amorphous SnO2, reaction Sn-O + H2O → Sn-OH + H-O of one molecule with one Sn-O bond, at one 2.05 Å bond picked as typical, with the attacked Sn bonded to 6 O, and the leaving O to 3 Sn at angles of 102° and 130° to the bond, before the molecule comes; r2SCAN+rVV10 (remark: a learned potential made the glass); atoms-in-molecules (AIM) charge on the Sn undergoing attack: 2.55 e; QTAIM charge of the leaving O atom: -1.29 e